Calculations on lattice diffusion of Ru in Rh with PBEsol (remark: the same calculation in r2SCAN missed its lab check; not relaxed in its magnetic state) yield an Em(Ru_Rh–V_Rh) of 2.40 eV.